Calculations on Si<sub>7</sub>C in Amm2 (shear strain of +3.38% between the [100] and [001] directions) with MACE-MPA-0 (machine-learned potential) yield a min. optical phonon freq. at Γ (imag. as negative) of 104.2 1/cm.
With N12, we obtain for Al<sub>3</sub>As<sub>2</sub>Bi in Imm2 (in the unit cell of Al<sub>3</sub>As<sub>2</sub>Sb) a min. optical phonon freq. at Γ (imag. as negative) of 55.90 1/cm.
With r2SCAN+rVV10, we obtain for LuSBr in Pmmn a min. optical phonon freq. at Γ (imag. as negative) of 40.61 1/cm.
Calculations on Sr<sub>3</sub>Ca<sub>3</sub>GeO<sub>8</sub> in C2/m (+3% (001) biaxial strain, out-of-plane dimension fixed) with DFT (r2SCAN) yield a min. optical phonon freq. at Γ (imag. as negative) of 61.53 1/cm, a mean clamped-ion dielectric constant of 3.406 and an isotropically averaged refractive index n(λ → ∞) of 1.846.